DFT-PBE predicts that Sc2GaN3 (space group C2/m) has a theoretical band gap of 0.65 eV. GW (G0W0@PBEsol) gives In1 O6 Sc3 (space group Pm) a theoretical band gap of 4.17 eV. HSE06@PBE predicts that Ca1 Hg1 S4 Zn2 (space group P3m1) has a theoretical band gap of 1.86 eV. PBEsol+D3(BJ) gives Al2 Cu2 O6 Sr1 (space group I4/mcm) a theoretical band gap of 0.00 eV. DFT (LDA) predicts that Bi1 Cd1 Sb1 Sn1 (space group Pmm2) (biaxially strained by -1% in the (100) plane) has a theoretical band gap of 0.00 eV. DFT-PBE predicts that Mn1 O3 Ru1 (space group R3c) (biaxially strained by -2% in the (0001) plane) has a theoretical band gap of 0.00 eV. PBE0@PBE predicts that ordered Cd0.5Zn0.5In2O4 (space group F-43m) has a theoretical band gap of 3.32 eV. HSE06@PBE gives matlockite-type SrFCl (space group P4/nmm) a theoretical band gap of 7.33 eV.